{"formula": "V12Co", "sg": "R-3m", "xc": "r²SCAN", "resistivity–mean free path product along the worst axis [×10⁻¹⁶ Ω m²]": 19.6, "charge-current spin polarization P_j [%]": -3}
{"formula": "Ta5Si", "sg": "#65", "xc": "r²SCAN", "resistivity–mean free path product along the worst axis [×10⁻¹⁶ Ω m²]": 19.8}
{"formula": "AgCuSc2", "sg": "#123", "xc": "r²SCAN", "resistivity–mean free path product along the worst axis [×10⁻¹⁶ Ω m²]": 10.3}
{"formula": "RuScSrO6", "sg": "#149", "xc": "r²SCAN", "resistivity–mean free path product along the worst axis [×10⁻¹⁶ Ω m²]": 306, "charge-current spin polarization P_j [%]": 100}
{"formula": "Pd4Ce2LaGe2Si2", "sg": "#71", "xc": "r²SCAN", "resistivity–mean free path product along the worst axis [×10⁻¹⁶ Ω m²]": 52.3}
{"formula": "Sn4InPt3Ba2", "sg": "#115", "xc": "r²SCAN", "resistivity–mean free path product along the worst axis [×10⁻¹⁶ Ω m²]": 33.2}
{"formula": "Ni5SbSe2", "sg": "I4/mmm", "xc": "r2SCAN+rVV10", "resistivity–mean free path product along the worst axis [×10⁻¹⁶ Ω m²]": 83.1}
{"formula": "Ti3NbFe", "sg": "C2/m", "xc": "r²SCAN", "resistivity–mean free path product along the worst axis [×10⁻¹⁶ Ω m²]": 36.3}
{"formula": "Mg9CaSr2", "sg": "#166", "xc": "r²SCAN", "resistivity–mean free path product along the worst axis [×10⁻¹⁶ Ω m²]": 17.7}
{"formula": "Fe2Zr5", "sg": "#15", "xc": "r²SCAN", "resistivity–mean free path product along the worst axis [×10⁻¹⁶ Ω m²]": 36.3}
{"formula": "LaY2Mg", "sg": "P4/mmm", "xc": "r²SCAN", "resistivity–mean free path product along the worst axis [×10⁻¹⁶ Ω m²]": 103}
{"formula": "AlNi9As2", "sg": "#123", "xc": "r²SCAN", "resistivity–mean free path product along the worst axis [×10⁻¹⁶ Ω m²]": 32.5}
{"formula": "Ru4TaTi5", "sg": "#123", "xc": "r²SCAN", "resistivity–mean free path product along the worst axis [×10⁻¹⁶ Ω m²]": 28.4}
{"formula": "LaFeAl5", "sg": "P4/mmm", "xc": "r²SCAN", "resistivity–mean free path product along the worst axis [×10⁻¹⁶ Ω m²]": 34.7}
{"formula": "TaSn2", "sg": "Fddd", "xc": "r²SCAN", "resistivity–mean free path product along the worst axis [×10⁻¹⁶ Ω m²]": 24.4}
{"formula": "SnCo2LaSb", "sg": "#129", "xc": "r²SCAN", "resistivity–mean free path product along the worst axis [×10⁻¹⁶ Ω m²]": 42.8}
{"formula": "Au2CuSr2", "sg": "#12", "xc": "r²SCAN", "resistivity–mean free path product along the worst axis [×10⁻¹⁶ Ω m²]": 31.7}
{"formula": "Cu2Pd2Nb", "sg": "#12", "xc": "r²SCAN", "resistivity–mean free path product along the worst axis [×10⁻¹⁶ Ω m²]": 42.6}
{"formula": "Zn3Sc2La", "sg": "#123", "xc": "r²SCAN", "resistivity–mean free path product along the worst axis [×10⁻¹⁶ Ω m²]": 30.2, "charge-current spin polarization P_j [%]": -19}
{"formula": "TaNiSe3", "sg": "P21/m", "xc": "r2SCAN+rVV10", "resistivity–mean free path product along the worst axis [×10⁻¹⁶ Ω m²]": 76.3}
{"formula": "AlGaCu2Ir2Ti2", "sg": "#115", "xc": "r²SCAN", "resistivity–mean free path product along the worst axis [×10⁻¹⁶ Ω m²]": 11.0}
{"formula": "Zn4Au2Mg", "sg": "#166", "xc": "r²SCAN", "resistivity–mean free path product along the worst axis [×10⁻¹⁶ Ω m²]": 15.8}
{"formula": "Cu2RhSeS2", "sg": "C2/m", "xc": "r²SCAN", "resistivity–mean free path product along the worst axis [×10⁻¹⁶ Ω m²]": 130}
{"formula": "Mg4Ag2Ga5", "sg": "P2/m", "xc": "r²SCAN", "resistivity–mean free path product along the worst axis [×10⁻¹⁶ Ω m²]": 14.4}
{"formula": "AlCu2SeS2", "sg": "#9", "xc": "r²SCAN", "resistivity–mean free path product along the worst axis [×10⁻¹⁶ Ω m²]": 32.8}
{"formula": "MgSc3C", "sg": "#47", "xc": "r²SCAN", "resistivity–mean free path product along the worst axis [×10⁻¹⁶ Ω m²]": 104}
{"formula": "Pd6La5", "sg": "#65", "xc": "r²SCAN", "resistivity–mean free path product along the worst axis [×10⁻¹⁶ Ω m²]": 24.8}
{"formula": "RhThSi3", "sg": "#107", "xc": "r²SCAN", "resistivity–mean free path product along the worst axis [×10⁻¹⁶ Ω m²]": 32.0}
{"formula": "LaBaSi", "sg": "#62", "xc": "r²SCAN", "resistivity–mean free path product along the worst axis [×10⁻¹⁶ Ω m²]": 63.7, "charge-current spin polarization P_j [%]": 26}
{"formula": "Al3Pd2CoHf3", "sg": "#189", "xc": "r²SCAN", "resistivity–mean free path product along the worst axis [×10⁻¹⁶ Ω m²]": 43.1}
{"formula": "Pd2RuSc3Ge3", "sg": "#38", "xc": "r²SCAN", "resistivity–mean free path product along the worst axis [×10⁻¹⁶ Ω m²]": 51.4}
{"formula": "RuMg2LaSr", "sg": "#123", "xc": "r²SCAN", "resistivity–mean free path product along the worst axis [×10⁻¹⁶ Ω m²]": 22.9}